{"compound": "Cd₆S₄SeTe", "space_group": "P1", "system": "Mn_Cd (next to 2 S, 1 Se and 1 Te), site fraction 1/12", "method": "r²SCAN", "total spin magnetic moment of the cell [μB]": 5, "maximum local spin moment [μB]": 4.386}
{"compound": "MgMnVP2O8F2", "space_group": "P-1", "system": "neutral P vacancy, 30-atom cell", "method": "vdW-DF-cx", "total spin magnetic moment of the cell [μB]": 7, "maximum local spin moment [μB]": 3.267}
{"compound": "half-Heusler TaCoSn", "system": "Mo_Ta, site fraction 1/8", "method": "GGA-PBEsol", "remark": "doubtful", "total spin magnetic moment of the cell [μB]": 0.103, "maximum local spin moment [μB]": 0.010}
{"compound": "HfFe₂Ge", "space_group": "Fm-3m", "system": "neutral V_Hf, 32-atom host supercell", "method": "r2SCAN+rVV10", "remark": "doubtful: the moment doesn't fit the electron count, so bands are partly filled on this k-mesh", "total spin magnetic moment of the cell [μB]": 26.81, "maximum local spin moment [μB]": 2.595}
{"compound": "ZnAl₂O₄ spinel", "space_group": "Fd-3m", "system": "Zr_Zn, site fraction 1/8", "method": "EV93", "total spin magnetic moment of the cell [μB]": 1.921, "maximum local spin moment [μB]": 1.238}
{"compound": "B1 AlN", "system": "Ag_Al, site fraction 1/27", "method": "r2SCAN+D3(BJ)-ATM", "total spin magnetic moment of the cell [μB]": 2, "maximum local spin moment [μB]": 0.666}
{"compound": "NiAs-type BaO", "space_group": "P63/mmc", "system": "Rb substituting for Ba, 1 in 18", "method": "SCAN+rVV10", "total spin magnetic moment of the cell [μB]": 0.935, "maximum local spin moment [μB]": 0.055}
{"compound": "2H-YCuO₂", "space_group": "P6₃/mmc", "system": "Ti_Y, site fraction 1/8", "method": "SOGGA", "total spin magnetic moment of the cell [μB]": 1.002, "maximum local spin moment [μB]": 0.790}
{"compound": "ordered In₀.₂₅Ga₀.₇₅P₀.₅As₀.₅", "space_group": "R3m", "system": "Sn_As (site 1 of 4), site fraction 1/12", "method": "GGA-PBEsol", "remark": "doubtful", "total spin magnetic moment of the cell [μB]": 0.220, "maximum local spin moment [μB]": 0.019}
{"compound": "Y₃BiO₇", "space_group": "P-1", "system": "Hf_Bi (site 2 of 2), site fraction 1/4", "method": "GGA-PBEsol", "total spin magnetic moment of the cell [μB]": 1, "maximum local spin moment [μB]": 0.137}
{"compound": "In₂Al₄P₅As", "space_group": "P3m1", "system": "neutral V_P (site 5 of 5), 48-atom host supercell", "method": "DFT-LDA", "remark": "doubtful: the moment doesn't fit the electron count, so bands are partly filled on this k-mesh", "total spin magnetic moment of the cell [μB]": 0.556, "maximum local spin moment [μB]": 0.036}
{"compound": "LaCrP₂O₈", "space_group": "P-3", "system": "neutral V_P, 36-atom host supercell", "method": "r2SCAN+rVV10", "total spin magnetic moment of the cell [μB]": 4, "maximum local spin moment [μB]": 1.234}
{"compound": "Li₂MoOF₅", "space_group": "Cm", "system": "neutral Mo_Li, 27-atom host supercell", "method": "r²SCAN", "total spin magnetic moment of the cell [μB]": 8}
{"compound": "ferroelectric orthorhombic ZrO₂", "system": "Fe_Zr, site fraction 1/8", "method": "r2SCAN+rVV10", "total spin magnetic moment of the cell [μB]": 4, "maximum local spin moment [μB]": 3.201}
{"compound": "In2Al3P3Sb2", "space_group": "R3m", "system": "Cd substituting for In (next to 1 P and 3 Sb), 1 in 8", "method": "HSEsol", "remark": "doubtful", "total spin magnetic moment of the cell [μB]": 0.000, "maximum local spin moment [μB]": 0.000}
{"compound": "ordered MgGe₀.₅Si₀.₅O₃", "space_group": "P2₁/c", "system": "neutral V_Ge, 40-atom host supercell", "method": "r2SCAN+D3(BJ)", "total spin magnetic moment of the cell [μB]": 4, "maximum local spin moment [μB]": 0.535}